Computed values

Crystal; Space group; Case; Theory; Remark; Result
cleavage of the Si–N bond by HF in water for the Si(OH)3-NHBH2 cluster model of SiBN; -; 1 M etchant, 3 more waters treated explicitly, associative channel; ωB97M-V/SMD//B3LYP-D4; this method missed its lab check; "free energy of the pre-reaction complex with respect to the isolated reactants at 25 °C 18.8 kJ mol⁻¹; ΔG‡(TS1) vs. separated reactants (Si–F formation + H transfer, 25 °C) 58.2 kJ mol⁻¹; ΔG(INT) vs. separated reactants (adduct, 25 °C) 39.3 kJ mol⁻¹; free energy of the second transition state (Si–N bond breaking and hydrogen transfer) with respect to the isolated reactants at 25 °C 73.4 kJ mol⁻¹; free energy of the product complex with respect to the isolated reactants at 25 °C -45.1 kJ mol⁻¹"
amorphous Si3N4 with 4.3 NH2 and 4.3 NH per nm²; -; "reaction [C11H19O2]* + MoCl5 → Cl* + [C11H19O2]MoCl4 at a full inhibitor layer of 2,2,6,6-tetramethyl-3,5-heptanedione (enol) (bound by Hthd + NH2* → C11H19O2* + NH3; 1.7 per nm²), less one molecule per cell,, 1.16 nm² cell, gas at 10 Pa"; transition-state theory on rev-vdW-DF2//r²SCAN+rVV10; "not checked against measurements; a higher saddle may lie on the way; from a constrained structure, not a true saddle; its edge-sharing tetrahedra may be unusually reactive; one patch of a glass that a learned potential made; the adsorbed precursor is ionized, so this holds only at about one per cell; the reference layer relaxed to a lower form; the slab has a lower form; with estimated vibrations"; lg(k/s⁻¹) for the reaction starting from the adsorbed state, 400 °C -14.5
surface step HI* + O* → OH* + I* on an Ru(0001) slab carrying 11.8 preadsorbed O atoms per nm²; -; A = 1.02 nm²; RPBE//rev-vdW-DF2; not checked against measurements; reaction energy for separately adsorbed reactants and products -1.16 eV
gaseous Co(EtCp)⁺; -; quartet, cation of: (ethylcyclopentadienyl)cobalt; PBE0-D3(BJ)//ωB97X-D3(BJ); the doublet is spin-contaminated, so the true gap may differ much; E_el(doublet) − E_el(quartet) 0.36 eV
amorphous 1:3:6 indium-gallium-zinc oxide; -; "O atom (bonded to 1 In, 1 Ga and 1 Zn; 3.46 Å from the defect) at an O vacancy (charge +2; the missing O was bonded to 1 In, 2 Ga and 1 Zn; nearest metals Zn at 2.3 Å, In at 2.6 Å, Ga at 2.8 Å, Ga at 2.9 Å and Ga at 3.1 Å)"; r2SCAN meta-GGA; "such values missed their lab check; a learned potential made the glass"; "NQCC C_Q for ¹⁷O 6.63 MHz; EFG asymmetry parameter η 0.53"
amorphous In-Ga oxide (In:Ga = 1:5); -; O atom (bonded to 3 Ga at 1.85 to 1.98 Å) (the lower in coupling of 2 such), defect-free, quenched sample 1; r²SCAN with semicore states; "such values missed their lab check; a learned potential made the glass"; NQCC C_Q for ¹⁷O 4.95 MHz
Al,Sc-codoped polar orthorhombic (Pca2_1) HfO2 with Al on 6.25% and Sc on 6.25% of the cation sites and compensating vacancies on 3.12% of the O sites; -; fully relaxed, single Hf28Al2Sc2O62 SQS; r²SCAN+rVV10; not checked against measurements; mean electronic dielectric constant 4.59
Sr3Al2Si2; Immm, #71; relaxed using the r2SCAN functional, a the shortest axis and c the longest; LAK; -; Fermi velocity averaged over the Fermi surface 4.80 ×10⁵ m/s
a (001) superlattice of rock-salt MgO and BeO; -; 4 and 2 cation planes in turn, stress-free, space group Pmn21; HSE06 on r²SCAN+rVV10 geometries; "not checked against measurements; the rock-salt cell is probably only metastable"; calculated E_gap 6.36 eV
additional cobalt atom in the amorphous Si3N4 matrix; -; net charge +1, mean of the cells; PBEsol on r²SCAN geometries; "not checked against measurements; a learned potential made the glass; the guest binds to a flaw of the glass in some cells; a lower path may be missing"; activation barrier for moving 10 Å from the ground-state site 2.20 eV
SiO2/Si0.75Ge0.25(110) interface with the Si0.75Ge0.25 strained to Si; -; Si dangling bond (backed by three Si, a centre of the Pb family) near the interface, 0.7 Å into the Si0.75Ge0.25 from interface 2, total charge +1, reaction: Si-H + H in a bond of the channel → bare Si + H2; HSE06 hybrid DFT; "one path at one site in one model; the H2 is bound to the site; an end point may not be fully relaxed; this method missed its lab check"; "initial-state energy relative to an isolated neutral dangling bond, gas-phase H2 and a hole at the valence-band maximum of Si0.75Ge0.25 -0.16 eV; relative TS energy (reference: neutral dangling bond alone + H2 gas + hole at E_v of Si0.75Ge0.25) 0.72 eV; product-state energy referenced to the neutral dangling bond alone, gaseous H2 and a hole at the valence band edge of Si0.75Ge0.25 0.04 eV"
hydrolysis of the Ge–Si bond in the SiGe cluster model GeH3-SiH3 by H2O in aqueous solution; -; direct pathway with no adduct intermediate, in pure water, 3 extra water molecules treated explicitly; DLPNO-CCSD(T)/CBS//B3LYP-D4 plus ωB97M-V/SMD solvation; "this method missed its lab check; in ωB97M-V/SMD it lies below a neighboring minimum, so is no barrier from that side"; ΔG‡ of TS2 (2 H transfers) measured from the separated reactants at 25 °C 193.9 kJ mol⁻¹
the reaction CCCCC* → CCCC* + C* on Al-terminated RuAl(100); -; -; rev-vdW-DF2; "this method missed its lab check; a much lower path may exist"; energy barrier for the surface reaction from the adsorbed initial state 2.02 eV
Ir(PF3) + Cl⁺ + 2e⁻ channel in the electron ionization of gas-phase IrCl(PF3); -; -; CCSD(T)//ωB97X-D3(BJ); not checked against measurements; thermodynamic threshold energy at 0 K 16.12 eV
gas-phase ion-pair formation e⁻ + Zn(tBu) → Zn⁺ + tBu⁻ + e⁻; -; -; CCSD(T)//ωB97X-D3(BJ); not checked against measurements; thermodynamic threshold energy at 0 K 9.83 eV
protolytic ligand substitution of Rh(CH2CHCH2)3(g) with CH3CH(CH3)OH(g) that produces Rh(CH3CH(CH3)O)(CH2CHCH2)2(g) and releases CH3CHCH2(g); -; -; PBE0-D3(BJ)//ωB97X-D3(BJ); the same calculation in ωB97M-V missed its lab check on transition metals' reaction enthalpies; molar reaction enthalpy Δ_rH at T = 298 K 64.0 kJ mol⁻¹
the gas-phase dissociative ionization e⁻ + B(NH2)3 → B(NH2)2⁺ + NH2 + 2 e⁻; -; -; r²SCAN-D4//ωB97X-D3(BJ); not checked against measurements; thermodynamic threshold energy at 0 K 10.96 eV
ZnInGaO4 (indium gallium zinc oxide); R3m, #160; Be_Ga defect, ordered structure, -1 charge state, defect concentration 1×10²⁰ cm⁻³, electron-phonon scattering neglected; r²SCAN + T-matrix and Boltzmann transport; "this method missed its lab check on dopants that give free carriers; the defect's scattering is probably a little low; the real, disordered material conducts heat much less well"; "mean defect-induced phonon scattering rate at 0.5 THz 0.024 ns⁻¹; mean defect-induced phonon scattering rate at 1 THz 0.32 ns⁻¹; mean defect-induced phonon scattering rate at 1.5 THz 1.7 ns⁻¹; mean defect-induced phonon scattering rate at 2 THz 6.0 ns⁻¹; mean defect-induced phonon scattering rate at 3 THz 48 ns⁻¹; mean defect-induced phonon scattering rate at 4 THz 73 ns⁻¹"
Ge (germanium); Fd-3m, #227; ordered alloy with Si on 1 of 2 Ge sites, F-43m GeSi cell, zero net charge, [111] tensile loading, transverse and shear stresses relaxed; RPBE; -; "true stress at 15% tensile strain 14.2 GPa; true stress at 17.5% tensile strain 14.4 GPa; true stress at 20% tensile strain 14.1 GPa"
the aqueous reaction HF + SiH2F(SiH3) → SiH2F2 + SiH4; -; undissociated molecules at 1 mol/L in pure water, no explicit solvent; PBE0-D3(BJ)/SMD//B3LYP-D4; "checked against only a few measurements; the continuum hydrates HF too weakly"; reaction free energy at 25 °C -125.5 kJ mol⁻¹
CuAl; C2/m, #12; Al_i defect, angle between the a and c axes of 125°; r2SCAN meta-GGA; "this method missed its lab check on diffusion in compounds; its lowest form is Al on Cu's site plus Cu interstitial; the path runs obliquely to this direction"; "E_m (∥ a) 1.28 eV; diffusion activation energy Q along the a axis, defect formation plus migration, stoichiometric composition at 300 °C 2.17 eV; activation energy for a-axis migration, measured from the lowest-lying metastable configuration on the path 0.63 eV"
gaseous AsO2Cl⁻; -; doublet, anion of: chlorodioxoarsenic; ωB97X-D3(BJ); -; zero-point energy correction 0.176 eV
gas-phase insertion Pt(MeCp)(CH3)3 + SiCl2 → Pt(SiCl2CH3)(MeCp)(CH3)2; -; -; PBE0-D3(BJ)//ωB97X-D3(BJ); the same calculation in ωB97M-V missed its lab check on transition metals' reaction enthalpies; molar reaction enthalpy Δ_rH at T = 298 K -309.4 kJ mol⁻¹
Mo-substituted beta-Ga2O3 (C2/m, Ga-site fraction 1.67%, dopant concentration 6.3×10²⁰ cm⁻³); -; ordered array of neutral impurities, 6 nearest-neighbor O, pure host's r2SCAN lattice, spin-orbit coupling neglected; LAK on r²SCAN geometries; "not checked against measurements; other states lie between the host-like edges"; calculated bandgap shift upon doping, measured between the host-like band edges 0.067 eV